Computed values

r2SCAN+rVV10 gives ScAlN2(010) (Pmc21) [wurtzite (10-10)] covered by Mg2SiO4(010) (Pnma), fit 2 a work of separation W_sep of 2.15 J m⁻², a shortest film–substrate distance of 2.08 Å and an interface dipole barrier of 0.179 eV.